Formula & Case & Theory & Remark & Increase in resistance-area product over the clean boundary [fΩ m²] & Specific resistance [fΩ m²] & Electron reflection coefficient R (mean) [%] & Ballistic Landauer conductance per unit area [×10¹⁵ S/m²] \\
\hline
Ag at the Σ5(001) twist GB in fcc Ir & dopant on Ir site, 2.71 dopant atoms/nm² & PBEsol + Landauer transport & the same calculation in r2SCAN missed its lab check on pure metals' clean boundaries; may not be converged & 0.149 & 0.750 & 60.5 & 0.8063 \\
O at the Σ9 (221)[1-10] symmetric tilt grain boundary in bcc W & interstitial segregant, 1.11 atoms/nm² of boundary & PBEsol + Landauer transport & the same calculation in r2SCAN missed its lab check on pure metals' clean boundaries; may not be converged & 0.020 & 1.70 & 60.9 & 0.3586 \\
Σ = 13 (510)[001] symmetrical tilt grain boundary decorated with nitrogen in face-centred cubic Cu & interstitial segregant, 1.02 atoms/nm² of boundary & r2SCAN + Landauer transport & this method missed its lab check on pure metals' clean boundaries; may not be converged & 0.154 & 0.266 & 23.1 & 0.8685 \\